We ran r²SCAN+rVV10 shifted to the HSE06 gap on tricalcium diphosphide (Ca₃P₂) [#12] and found that its real part of the refractive index for E ∥ b at 589 nm is 2.81, its RI at 589 nm (42° from the c axis) is 2.86 and its RI at 589 nm (vibration direction 34° from a) is 2.90.

When RbIF4 [C2/c] is calculated with r²SCAN shifted to the HSE06 gap, the real part of the refractive index for E ∥ b at 589 nm is 1.59, the RI at 589 nm (13° from the c axis) is 1.60 and the RI at 589 nm (vibration direction 20° from a) is 1.72.